When the reaction of H2O2 with Sn(OH)3(OSnF3) in water to give SnF3(OOH) and Sn(OH)4 (purely implicit solvation in pure water, undissociated molecules at 1 M) is calculated with ωB97M-V/SMD//B3LYP-D4 (remark: checked against only a few measurements), the reaction Gibbs energy Δ_rG at 25 °C is 25.6 kJ mol⁻¹ and the reaction energy (electronic, no ZPE or thermal corrections) is 36.4 kJ mol⁻¹.
We ran ωB97M-V/SMD//B3LYP-D4 on the first intermediate in the aqueous cleavage of the Si-H bond of SiH(GeH3)2-H (a cluster model of SiGe) by OH⁻ with N(CH3)4⁺ (3 further explicit waters, etchant at 1 mol/L, its parts already together, associative path; at this point: adduct) and found that its bond order (Wiberg) of the Si–H linkage to the departing fragment is 0.90, its IAO net charge q(Si) of the central atom is 0.68 e, its leaving H atom charge (IAO) is -0.17 e and its Si-O Wiberg bond order (new bond) is 0.48.